First-principles data

compound	space group	functional	result
Au Σ5(310) GB + Y	-	VASP (PBEsol)	grain boundary energy per unit area -0.218 J m-2; work of separation 2.40 J m-2; segregation energy E_seg -1.25 eV per solute; segregation energy for the most loosely bound solute -1.25 eV
Ba₂Cu₂ThTe₅	C2/m	HSE06	calculated bandgap energy 0.71 eV